Calculated properties

free film of rock salt (Fm-3m) AlN, with water at a chemical potential of -1.5 eV from a free molecule's energy at 0 K, from bulk and surface energies alone
functional: LDA on r²SCAN+rVV10 geometries
remark: the same calculation in r2SCAN+rVV10 missed its lab check; rough under about 2 nm
thickness below which it is more stable than the wurtzite (P63mc) phase (at that phase's density): 0.51 nm

amorphous gallium zinc oxide with an atomic Ga:Zn ratio of 2:1, Ga atom (bonded to 4 O; 3.51 Å from the defect) at interstitial H (charge -1; as H on metal; nearest metals Zn at 1.6 Å, Zn at 1.7 Å, Zn at 2.8 Å, Ga at 3.0 Å and Zn at 3.1 Å)
functional: LAK on r²SCAN geometries
remark: such values missed their lab check; a learned potential made the glass; usually not the lowest form at this charge
⁷¹Ga C_Q: 14.3 MHz

CoSi<sub>2</sub> (cobalt silicide), type A step (close-packed edge, {100}-type riser) between (111) terraces, fluorite structure, unreconstructed, one layer high
functional: RPBE on rescaled PBEsol geometries
remark: not checked against measurements; not resolved from the numerical error
step-step interaction coefficient A (energy per unit length A/w², terrace width w): 466 meV Å

amorphous 2:3:1 indium-gallium-zinc oxide, O atom (bonded to 1 In and 2 Ga at 1.85 to 2.08 Å), defect-free, quenched sample 3
functional: LAK on r²SCAN geometries
remark: such values missed their lab check; a learned potential made the glass
¹⁷O QCC (C_Q): 4.35 MHz

RhCl(PF3)2 adsorbed on Si-precovered Rh(211) with 4.5 Si atoms per nm², A = 1.78 nm²
functional: r²SCAN+rVV10//rev-vdW-DF2
remark: the same calculation in rev-vdW-DF2 missed its lab check on clean surfaces; a bond is so stretched that an adsorbate may be little more than its pieces; it may split as it lands; an adsorbed state may be short-lived; the slab's lower magnetic state isn't used
adsorption energy difference from the bare surface (positive if weaker): 0.10 eV

clean monoclinic HfO<sub>2</sub>(-111) surface, ligand transfer O* + BBr3 → O-BBr2* + Br*, which hands Br to a top Hf atom (originally bonded to 6 O), 1.31 nm² cell
functional: ωB97M-V//r²SCAN+rVV10
remark: not checked against measurements; a higher saddle may lie on the way
activation energy from the adsorbed state: 0.23 eV

amorphous In-Zn oxide (In:Zn = 1:1), Zn atom (bonded to 3 O and 1 H; to 4 O without the defect; 1.71 Å from the defect) at interstitial H (charge -1; as H on metal; nearest metals Zn at 1.7 Å, Zn at 1.7 Å, Zn at 2.1 Å, In at 3.4 Å and Zn at 3.5 Å)
functional: r2SCAN meta-GGA
remark: such values missed their lab check; a learned potential made the glass; usually not the lowest form at this charge; includes a lasting rearrangement of the glass
zinc-67 quadrupolar coupling C_Q: -24.4 MHz
asymmetry parameter η of the electric field gradient tensor: 0.72

amorphous 1:1:2 indium-gallium-zinc oxide, Zn atom (with a share of the trapped electrons; neighbours O at 1.99, 2.02 and 2.13 Å; nearest metal Zn at 2.50 Å; 1.62 Å from the defect) at an O vacancy (charge 0; the missing O was bonded to 1 In and 2 Zn; nearest metals Zn at 1.6 Å, Zn at 1.6 Å, In at 2.1 Å, Zn at 2.8 Å and In at 3.0 Å)
functional: r²SCAN ΔSCF
remark: not checked against measurements; a learned potential made the glass
core-electron binding energy shift ΔCEBE of Zn 2p from the Zn mean in the defect-free film: -0.12 eV

hydroxylated m-ZrO<sub>2</sub>(-111) (4.5 bridging OH nm⁻²), reaction O-Zr(C5H5)(NMe2)2* → O-ZrH(C5H5)(NMe2)* + MeN=CH2 (β-hydride elimination; following O-H* + ZrCp(NMe2)3 → O-Zr(C5H5)(NMe2)2* + HNMe2; the grafted Zr is bonded to two O of the surface), 1.33 nm² cell
functional: transition-state theory on r²SCAN+rVV10
remark: not checked against measurements; a lower path may exist; the saddle may be that of another motion
decadic logarithm of the kinetic constant for passing over the barrier, k in s⁻¹, at 100 °C: -15.9
decadic logarithm of the kinetic constant for passing over the barrier, k in s⁻¹, at 200 °C: -9.6
decadic logarithm of the kinetic constant for passing over the barrier, k in s⁻¹, at 300 °C: -5.6
decadic logarithm of the kinetic constant for passing over the barrier, k in s⁻¹, at 400 °C: -2.7

rutile TiO<sub>2</sub>, Os<sub>Ti</sub>, charge +1, spin 3/2, about D2h symmetry, nucleus: O with 3 Ti at 1.95 to 1.96 Å, 4.08 Å from the atom with the most spin, mean of 8 alike
functional: HSE06 hybrid DFT
principal component of A(¹⁷O) with the smallest absolute value: 0.04 MHz
intermediate-magnitude principal value of the ¹⁷O hyperfine tensor: 0.07 MHz
¹⁷O principal hyperfine coupling constant (largest in magnitude): -0.65 MHz
A<sub>iso</sub>^core(¹⁷O): 0.09 MHz

amorphous 5:1:3 indium-gallium-zinc oxide, O atom (bonded to 2 In, 1 Ga and 1 Zn; to 1 In, 1 Ga and 1 Zn without the defect; 2.57 Å from the defect) at interstitial H (charge -1; as H on metal; nearest metals In at 2.0 Å, In at 2.0 Å, Zn at 2.6 Å, Zn at 3.0 Å and Ga at 3.2 Å)
functional: LAK on r²SCAN geometries
remark: such values missed their lab check; a learned potential made the glass; usually not the lowest form at this charge; the sign means little, as η is near 1
¹⁷O QCC (C_Q): -2.85 MHz

hexagonal La<sub>2</sub>O<sub>3</sub>, Fe<sub>La</sub>, charge 0, spin 5/2, about C3v symmetry, nucleus: La with 7 O at 2.37 to 2.77 Å, 3.93 Å from the atom with the most spin, mean of 6 alike
functional: HSE06 hybrid DFT
remark: hardly checked against measurements for such a metal; the isotropic part lacks core polarization
¹³⁹La Fermi contact hyperfine coupling: 2.79 MHz
b(¹³⁹La) (A∥ = a<sub>iso</sub> + 2b): 0.49 MHz

amorphous indium zinc oxide with an atomic In:Zn ratio of 2:1, In atom (bonded to 5 O; to 6 O without the defect; 2.81 Å from the defect) at an O vacancy holding one H (charge +1; as H on metal; the missing O was bonded to 3 In and 1 Zn; nearest metals Zn at 2.0 Å, In at 2.1 Å, In at 2.2 Å, In at 2.8 Å and In at 3.5 Å)
functional: LAK on r²SCAN geometries
remark: such values missed their lab check, which had only other elements; a learned potential made the glass; the sign means little, as η is near 1
¹¹⁵In NQCC (C_Q): 276 MHz

shorted metal-ferroelectric-metal structure of Pca2_1 ZrO<sub>2</sub>(001) with Ti-terminated TiN(111) as top and bottom electrodes, 8 cation planes thick, rock-salt TiN strained to fit the film, abrupt single-domain model, polarization counted from cubic fluorite, with 1/2 O added for each outermost cation at its top interface
functional: PBEsol on r²SCAN+rVV10 geometries
remark: not checked against measurements; a band edge is near the Fermi level in r2SCAN+rVV10, so carriers may spill into the film; electrons in the film probably pin an interface's barrier; such voltages were far off in lab checks, mostly with the wrong sign
V<sub>built</sub>-in (top-electrode minus bottom-electrode electron barrier, zero electric displacement): -0.12 V

amorphous indium gallium oxide with an atomic In:Ga ratio of 2:1, O atom (bonded to 3 In and 1 Ga; 3.13 Å from the defect) at an O vacancy holding one H (charge +1; as H on metal; the missing O was bonded to 1 In and 2 Ga; nearest metals Ga at 1.9 Å, Ga at 2.5 Å, In at 2.6 Å, In at 2.9 Å and Ga at 3.6 Å)
functional: r2SCAN meta-GGA
remark: not checked against measurements; a learned potential made the glass; without the cell's charged background, about 0.2 eV higher per unit of positive charge; with the core hole its sign may differ
initial-state O 1s core-level shift (CLS) from the mean O binding energy in the defect-free film: 0.46 eV
O 1s binding energy shift in the initial-state approximation, relative to the same atom without the defect: 0.07 eV

Ir(EtCp) adsorbed on Ir(100)
functional: r²SCAN+rVV10//rev-vdW-DF2
remark: the same calculation in rev-vdW-DF2 missed its lab check
formation energy relative to Ir(s), CH<sub>4</sub>(g) and H<sub>2</sub>(g): 5.30 eV

reconstructed F-terminated a-SiO<sub>2</sub> surface, one impact of a neutral 25 eV F atom, incident along the normal, on a line that passes 0.56 Å from F 1.4 Å below the top and 0.92 Å from Si 2.3 Å below the top, slab at 0 K, depths below the host's highest atom, negative above it
functional: r²SCAN molecular dynamics
remark: one trajectory, not a mean; a learned potential made the glass
ΔPE at 41.7 fs: 6.77 eV
ΔPE at 100.2 fs: 16.19 eV
ΔPE at 143.5 fs: 12.05 eV
ΔPE at 160.8 fs: 10.62 eV
ΔPE at 220.7 fs: 10.75 eV

cubic CoSi (cobalt silicide) (space group P2<sub>1</sub>3, #198), freestanding 1.86-nm-thick (110)-oriented thin film, 36 atomic layers, both faces Si-terminated and cut 0.58 Å above the next Co/Si layer, 300 K, current along [001]
functional: RPBE on rescaled r²SCAN geometries
remark: not checked against measurements; functionals differ widely on its moments
G<sub>ball</sub>/W (ΔE<sub>F</sub> = -0.2 eV): 6.27 G₀/nm
G<sub>ball</sub>/W (ΔE<sub>F</sub> = -0.1 eV): 4.97 G₀/nm
G<sub>ball</sub>/W (ΔE<sub>F</sub> = +0.1 eV): 4.25 G₀/nm
G<sub>ball</sub>/W (ΔE<sub>F</sub> = +0.2 eV): 4.61 G₀/nm

cubic ZrN (zirconium nitride) (space group Fm-3m, #225), Be diffusing by the vacancy mechanism, on N's site, paired with a vacancy of N
functional: PBEsol on r²SCAN geometries
remark: not checked against measurements; activation energies built on it missed their lab check
migration energy for three-dimensional diffusion: 3.13 eV
energy of the highest solute–vacancy exchange transition state above the lowest-energy solute–vacancy pair: 3.13 eV

amorphous 3:1:1 indium-gallium-zinc oxide, In atom (bonded to 6 O at 2.07 to 2.33 Å), defect-free, quenched sample 5
functional: r²SCAN with semicore states
remark: such values missed their lab check, which had only other elements; a learned potential made the glass
¹¹⁵In NQCC (C_Q): -281 MHz

In<sub>2</sub>O<sub>3</sub> in the amorphous state, O atom (bonded to 3 In; 3.19 Å from the defect) at an O vacancy holding two H (charge +2; as one H on metal and a hydroxyl; the missing O was bonded to 4 In; nearest metals In at 2.1 Å, In at 2.1 Å, In at 2.4 Å, In at 2.6 Å and In at 3.5 Å)
functional: r2SCAN meta-GGA
remark: not checked against measurements; a learned potential made the glass; without the cell's charged background, about 0.2 eV higher per unit of positive charge; with the core hole its sign may differ
initial-state O 1s core-level shift (CLS) from the mean O binding energy in the defect-free film: 0.33 eV
O 1s binding energy shift in the initial-state approximation, relative to the same atom without the defect: 0.10 eV

iPrOH adsorbed on GaN(0001), with NH2 on three in four of the top Ga atoms and NH3 on the rest, coverage 0.95 per nm², intact
functional: r²SCAN+rVV10
remark: the slab has an unscreened polarization field
d<sub>min</sub>(H···N) for O-H···N hydrogen bonds donated by the adsorbate: 1.82 Å
largest change in O-H bond length on adsorption: 0.028 Å

gaseous Mo(iPrCp)H2, name: dihydrido(isopropylcyclopentadienyl)molybdenum
functional: binary-encounter-Bethe (BEB) theory on G0W0 levels//ωB97X-D3(BJ)
remark: not checked against measurements
total ionization cross section at an incident electron energy of 50 eV: 26.4 Å²
total ionization cross section at an incident electron energy of 70 eV: 27.5 Å²
total ionization cross section at an incident electron energy of 100 eV: 26.5 Å²
total ionization cross section at an incident electron energy of 200 eV: 20.7 Å²
total ionization cross section at an incident electron energy of 500 eV: 12.0 Å²
total ionization cross section at an incident electron energy of 1000 eV: 7.25 Å²

ligand redistribution RuHCl(CO)<sub>3</sub>(g) + AlH<sub>3</sub>(g) → RuH<sub>2</sub>(CO)<sub>3</sub>(g) + AlH<sub>2</sub>Cl(g)
functional: ωB97M-V//ωB97X-D3(BJ)
remark: not checked against measurements
ΔH<sub>r</sub>(T = 298 K): -71.9 kJ/mol
Δ<sub>r</sub>G(100 °C, 1 bar): -77.8 kJ/mol
Δ<sub>r</sub>G(200 °C, 1 bar): -79.8 kJ/mol
Δ<sub>r</sub>G(300 °C, 1 bar): -81.8 kJ/mol
Δ<sub>r</sub>G(400 °C, 1 bar): -83.8 kJ/mol